Calculated properties

crystal  space group  method  intrinsic resistivity at 300 K [μΩ·cm]
AuPdCuMg  Pmmm, orthorhombic  DFT (r2SCAN)  4.3
AlZr₂Sc  I-4m2, tetragonal  DFT-PBEsol  61.4
CuAg₇  Fm-3m, cubic  DFT-PBEsol  2.2
BaZnGeSi2  I-4m2  DFT (r2SCAN)  43.5
YLaGe₂  Amm2, orthorhombic  DFT (r2SCAN)  59.7
Ni₄CaSiP₂  P4/mmm, tetragonal  DFT (r2SCAN)  19.6
NbTiSi₂As₂  P4mm, tetragonal  DFT-PBEsol  23.5
Sc₂LuS₃  P-3m1, trigonal  DFT-PBEsol  26.5